Calculated properties

With r²SCAN, we obtain for tetragonal Mo7Re4RuAl2 [P4/mmm, No. 123] an energy of formation of -0.14 eV per atom.
Calculations on orthorhombic CoVO4 [Cmcm, No. 63] with r2SCAN+rVV10 yield an energy of formation of -2.02 eV per atom.
Calculations on tetragonal HfGe2N4 [P4122, No. 91] with HSE yield an energy of formation of -0.42 eV per atom.
Calculations on rhombohedral Sr2Ir3Sb [R-3m, No. 166] with r²SCAN yield an energy of formation of -0.44 eV per atom.
With r²SCAN, we obtain for Tl2Ta3NbO11 [C2221] an energy of formation of -2.67 eV per atom.
Calculations on orthorhombic ZrNiAl2 [Cmcm, No. 63] with r2SCAN+rVV10 yield an energy of formation of -0.67 eV per atom.
Calculations on monoclinic V3(O2)F13 [C2, No. 5] with r2SCAN+U+rVV10 yield an energy of formation of -2.53 eV per atom.
With r²SCAN, we obtain for hexagonal MoRe2B6 [P63/mmc, No. 194] an energy of formation of -0.44 eV per atom.
With r²SCAN, we obtain for monoclinic Ac3ThBi4 [C2/m, No. 12] an energy of formation of -1.17 eV per atom.
With r2SCAN+rVV10, we obtain for tetragonal scandium monotelluride [P4/nmm, No. 129] an energy of formation of -1.30 eV per atom.
Calculations on orthorhombic HfGe [Cmcm, No. 63] with r²SCAN yield an energy of formation of -0.68 eV per atom.
Calculations on NaMoO2(BrO4) [P21212] with r2SCAN+rVV10 yield an energy of formation of -1.18 eV per atom.